Calculated properties

| Formula | Symmetry | Method | Result |
|---|---|---|---|
| C₆H₈MnN₈O₄ | #58 | r2SCAN+rVV10 shifted to the HSE06 gap | long-wavelength limit of the optical refractive index n∞ 1.61; clamped-ion dielectric permittivity ε(∞) 2.61; refractive index n (λ = 589 nm) 1.63; birefringence in the long-wavelength limit 0.238; birefringence at a wavelength of 589 nm 0.254; constringence 46 |
| Gd2H2IBr3 | P3m1 | r2SCAN+rVV10 shifted to the HSE06 gap | long-wavelength limit of the optical refractive index n∞ 2.09; clamped-ion dielectric permittivity ε(∞) 4.37; refractive index n (λ = 589 nm) 2.15; birefringence in the long-wavelength limit 0.055; birefringence at a wavelength of 589 nm 0.065; constringence 27 |
| C10H16MoN6 | P-1 | r2SCAN+rVV10 shifted to the HSE06 gap | long-wavelength limit of the optical refractive index n∞ 1.91; clamped-ion dielectric permittivity ε(∞) 3.65; refractive index n (λ = 589 nm) 2.14; birefringence in the long-wavelength limit 0.391; birefringence at a wavelength of 589 nm 0.844; direct optical absorption onset E_onset at 1 μm⁻¹ 2.14 eV |
| ZnIrF₆ | #163 | r2SCAN shifted to the HSE06 gap | long-wavelength limit of the optical refractive index n∞ 1.70; clamped-ion dielectric permittivity ε(∞) 2.89; refractive index n (λ = 589 nm) 1.73; birefringence in the long-wavelength limit 0.032; birefringence at a wavelength of 589 nm 0.045; direct optical absorption onset E_onset at 1 μm⁻¹ 3.22 eV |
| CsPuHCl₆ | #1 | r2SCAN+rVV10 shifted to the HSE06 gap | long-wavelength limit of the optical refractive index n∞ 1.72; clamped-ion dielectric permittivity ε(∞) 2.95; refractive index n (λ = 589 nm) 1.76; birefringence in the long-wavelength limit 0.100; birefringence at a wavelength of 589 nm 0.110; direct optical absorption onset E_onset at 1 μm⁻¹ 2.78 eV |
| C₁₈H₆S₃ | #4 | r2SCAN+rVV10 shifted to the HSE06 gap | long-wavelength limit of the optical refractive index n∞ 2.19; clamped-ion dielectric permittivity ε(∞) 4.78; refractive index n (λ = 589 nm) 2.35; birefringence in the long-wavelength limit 0.649; birefringence at a wavelength of 589 nm 0.814; constringence 8.2 |
| C₁₀H₁₉N₂O₄P | #4 | r2SCAN+rVV10 shifted to the HSE06 gap | long-wavelength limit of the optical refractive index n∞ 1.57; clamped-ion dielectric permittivity ε(∞) 2.48; refractive index n (λ = 589 nm) 1.59; birefringence in the long-wavelength limit 0.071; birefringence at a wavelength of 589 nm 0.074; constringence 64 |
| KAuZrTe3 | P21/m | r2SCAN+rVV10 shifted to the HSE06 gap | long-wavelength limit of the optical refractive index n∞ 3.27; clamped-ion dielectric permittivity ε(∞) 10.7; refractive index n (λ = 589 nm) 3.62; birefringence in the long-wavelength limit 0.562; birefringence at a wavelength of 589 nm 0.836; direct optical absorption onset E_onset at 1 μm⁻¹ 0.86 eV |
| BaYFe4O7 | C2 | r2SCAN+U shifted to the HSE06 gap | long-wavelength limit of the optical refractive index n∞ 2.13; clamped-ion dielectric permittivity ε(∞) 4.52; refractive index n (λ = 589 nm) 2.84; birefringence in the long-wavelength limit 0.272; birefringence at a wavelength of 589 nm 1.687; direct optical absorption onset E_onset at 1 μm⁻¹ 2.07 eV |
| Ca3Sm2PuN6 | C2/m | r2SCAN shifted to the HSE06 gap | long-wavelength limit of the optical refractive index n∞ 2.76; clamped-ion dielectric permittivity ε(∞) 7.60; refractive index n (λ = 589 nm) 2.93; birefringence in the long-wavelength limit 0.255; birefringence at a wavelength of 589 nm 0.340; direct optical absorption onset E_onset at 1 μm⁻¹ 1.63 eV |
| C6H14Cl2N2O2Zn | P-1 | r2SCAN+rVV10 shifted to the HSE06 gap | long-wavelength limit of the optical refractive index n∞ 1.62; clamped-ion dielectric permittivity ε(∞) 2.62; refractive index n (λ = 589 nm) 1.64; birefringence in the long-wavelength limit 0.117; birefringence at a wavelength of 589 nm 0.125; constringence 46 |
| RbK₂Sn₂Br₇ | #44 | r2SCAN+rVV10 shifted to the HSE06 gap | long-wavelength limit of the optical refractive index n∞ 2.04; clamped-ion dielectric permittivity ε(∞) 4.16; refractive index n (λ = 589 nm) 2.30; birefringence in the long-wavelength limit 0.257; birefringence at a wavelength of 589 nm 0.642; direct optical absorption onset E_onset at 1 μm⁻¹ 2.31 eV |